Q: What does r²SCAN give for CaGa₃Pd₂ (#191)?
A: The perceptual lightness L* is 83, the CIE a* is 1, the b* is 4 and the CIELAB chroma C* is 4.

Q: What does r²SCAN give for CuNi₄Sc₅ (#123)?
A: The perceptual lightness L* is 64, the CIE a* is 6, the b* is -3 and the CIELAB chroma C* is 6.

Q: What does r²SCAN give for Rh3Ga2Al2 (R-3m)?
A: The perceptual lightness L* is 79, the CIE a* is -3, the b* is 8 and the CIELAB chroma C* is 9.

Task: estimate the r²SCAN result for Ga₃NbRh₄ (#51).
Answer: perceptual lightness L* 74, CIE a* 1, b* 0.00 and CIELAB chroma C* 1